Computed values

zincblende Si0.5Ge0.5, substitutional copper on the silicon site (Cu_Si), ordered-alloy cell, N↑ − N↓ equivalent to 0 μB with defect charge -1 and 1 μB with defect charge -2
functional: DD-r²SCAN
remark: the spin is unsure; such barriers missed their lab check, and real ones can be far lower
classical electron-capture energy barrier from the crossing of the configuration-coordinate curves, initial charge -1: 0.42 eV
Marcus activation energy for electron capture by the defect in charge state -1: 0.41 eV
Marcus barrier for hole capture in charge state -2: 1.28 eV

monoclinic HfO2 (space group P21/c), Mg on Hf's site next to Ti on Hf's site, net spin 1 μB at charge -1 and 0 μB at charge -2
functional: HISS
remark: one charge is never the lowest (negative U); the carrier changes its orbital on the way; such barriers missed their lab check, and real ones can be far lower
classical electron-capture energy barrier from the crossing of the configuration-coordinate curves, initial charge -1: 2.14 eV
Marcus activation energy for electron capture by the defect in charge state -1: 1.95 eV

HfZrO4 (space group Pc), Mg on Hf's site next to interstitial H, net spin 1 μB at charge 0 and 0 μB at charge -1, in a metastable form at charge 0
functional: r2SCAN meta-GGA
remark: one charge is never the lowest (negative U); the host also self-traps holes; from an extrapolated curve; such barriers missed their lab check, and real ones can be far lower
classical h⁺ capture barrier (CCD curve crossing, q_initial = -1): 0.24 eV
Marcus barrier for hole capture in charge state -1: 0.28 eV

cubic In2O3, fluorine–vacancy defect pair (F_O–Vac_In), indium site having 6 oxygen neighbours, mean distance 2.19 Å, excess of spin-up over spin-down worth 2 μB at charge +2 and 1 μB at charge +1
functional: HSE06 hybrid DFT
remark: the same atoms are lower as another defect; the carrier changes its orbital on the way; such barriers missed their lab check, and real ones can be far lower
classical electron-capture energy barrier from the crossing of the configuration-coordinate curves, initial charge +2: 0.19 eV
Marcus activation energy for electron capture by the defect in charge state +2: 0.26 eV